Calculated properties

the Σ33 (714)[11-2] symmetric tilt grain boundary in bcc Nb by LAK + Landauer transport (remark: the same calculation in r2SCAN missed its lab check) => specific resistance 0.618 fΩ m², mean electron reflection probability 53.5 %, Landauer conductance per area 0.8660 ×10¹⁵ S/m²
metathesis reaction TaBr5 + AlH(CH3)2 → TaHBr4 + Al(CH3)2Br in the gas phase by r²SCAN-D4//ωB97X-D3(BJ) (remark: not checked against measurements) => reaction enthalpy at 298 K -55.8 kJ/mol